We ran r2SCAN-D4//PBE0-D3(BJ) on the gas-phase reaction Ti(NEtMe)4 + H2O → Ti(NEtMe)3(OH) + HNEtMe (remark: not checked against measurements) and found that its reaction enthalpy at 298 K is -55.9 kJ/mol.
When Al0.75Sc0.25N in the flat-layer P6_3/mmc-type hexagonal structure (planarity imposed), 8.33% of cation sites occupied by Y (εxx = εyy = -1% referred to the wurtzite phase's (0001) plane, one SQS realization, Al32Sc12Y4N48) is calculated with DFT-LDA (remark: not checked against measurements), the lattice constant a is 3.233 Å and the lattice constant c is 4.530 Å.
We ran RPBE on substitutional Li (Li_{Mo}) in molybdenum [Im-3m, cubic] (remark: the same calculation in PBEsol missed its lab check) and found that its relaxation volume is -2.7 Å³, its slope of the formation energy with tensile biaxial strain in the (110) plane is 46 meV/% and its slope of the formation energy with tensile strain under uniaxial stress along [100] is 21 meV/%.
We ran LAK on r2SCAN geometries on an In atom (bonded to 5 O and 1 H; to 6 O without the defect; 2.12 Å from the defect) at an O vacancy holding two H (charge +2; as one H on metal and a hydroxyl; the missing O was bonded to 2 In, 1 Ga and 1 Zn; nearest metals Ga at 1.9 Å, In at 2.2 Å, In at 2.6 Å, Zn at 2.6 Å and Zn at 3.5 Å) in a-InGaZnO4 (low density, 4.75 g/cc) (remark: such values missed their lab check, which had only other elements; a learned potential made the glass) and found that its quadrupole coupling C_Q of ¹¹⁵In is 331 MHz.
When an O atom (bonded to 2 In and 2 Zn; 2.47 Å from the defect) (the higher in shift of 2 such) at interstitial H (charge -1; as H on metal; nearest metals Zn at 1.7 Å, Zn at 1.8 Å, In at 2.8 Å, Zn at 2.9 Å and Zn at 3.1 Å) in amorphous In-Zn oxide (In:Zn = 1:1) is calculated with r²SCAN (remark: not checked against measurements; a learned potential made the glass; usually not the lowest form at this charge; without the cell's charged background, about 0.2 eV higher per unit of positive charge; with the core hole its sign may differ), the initial-state O 1s binding-energy shift (relative to its element's mean in the defect-free film) is -0.18 eV and the initial-state O 1s binding-energy shift (relative to the same atom without the defect) is -0.29 eV.
We ran harmonic transition-state theory on RPBE//rev-vdW-DF2 on the reaction SiFI* → SiF* + I* on Si-terminated Mo3Si(110) and found that its log10 of the forward rate constant in s⁻¹ (200 °C) is 10.6, its log10 of the forward rate constant in s⁻¹ (300 °C) is 11.0, its log10 of the forward rate constant in s⁻¹ (400 °C) is 11.3 and its log10 of the backward rate constant in s⁻¹ (300 °C, per site at unit coverages) is 10.2.
When cleavage on the (110) plane of NbC [Fm-3m] (cut between atomic planes 1.58 Å apart, with Nb and C outermost on both sides) is calculated with r²SCAN (remark: r2SCAN probably overstates the clean faces' magnetism), the largest atomic magnetic moment (rigidly separated, far apart) is 0.15 μB.
When the mean line of the regular Ge atoms inside the amorphous GeO2 in a stack of GeO2 on Ge(001) (model 2) is calculated with HSE06 ΔSCF (remark: one small model of the interface; includes this model's interface dipole), the difference of the Ge 2p binding energy from that of gaseous GeH4 (the solid's counted from the valence band maximum of Ge, and the gas's from the vacuum level) is -5.30 eV.
We ran ωB97M-V//ωB97X-D3(BJ) on the gas-phase dissociation AlHMeCl → AlHMe + Cl (remark: not checked against measurements) and found that its bond dissociation energy at 0 K is 5.30 eV.
When vacancy-mediated N diffusion on the O sublattice in cubic scandium sesquioxide (path: the lowest for long-range travel, charge +1) is calculated with r²SCAN (remark: not checked against measurements), the migration barrier is 1.53 eV.
We ran r2SCAN on r2SCAN+rVV10 geometries on a surface Si atom (bonded to 4 Si; 1.5 Å below the surface's top heavy atom; one of 8 alike) of pristine p(2×2)-reconstructed Si(100) with buckled dimers and found that its Bader charge of Si (ground state) is 0.00 e and its Bader charge of Si (with the core hole, counting its charge) is -1.38 e.
We ran ωB97M-V//ωB97X-D3(BJ) on gaseous ZnMe(OAc) (name: (acetato)(methyl)zinc) (remark: not checked against measurements; the ion is at best metastable) and found that its adiabatic electron affinity is -0.05 eV and its anion vertical detachment energy is 1.03 eV.